With rev-vdW-DF2, we obtain for the band of the symmetric B-Cl stretch of Cl bonded to B (mixed with the skeletal bend at B bonded to two Cl and O; motion of the slab's own bonds; one mode per cell) at the reacting site after the step O-H* + BCl3 → O-BCl2* + HCl on alpha-cristobalite SiO2 (101) surface carrying 4.9 × 10¹⁴ single silanols/cm² (1.6 nm² cell) (remark: the product may have lower forms) an average length of the bonds undergoing the stretching vibration of 1.765 angstrom.